Calculations on the reaction [C4H9S]* + AlCl3 → Cl* + [C4H9S]AlCl2* at a full inhibitor layer of butanethiol (bound by BuSH → C4H9S* + ½ H2; 5.7 per nm²), less one molecule per cell, on Ru (0001), bare (A = 1.57 nm² per cell) with r²SCAN+rVV10 (remark: an unconfirmed saddle) yield a Bader charge on the reacting Ru atom in the transition state of 0.14 e, a Bader charge on the reacting S atom in the transition state of -0.62 e, a Bader charge on the reacting Al atom in the transition state of 2.23 e and a Bader charge on the reacting Cl atom in the transition state of -0.55 e.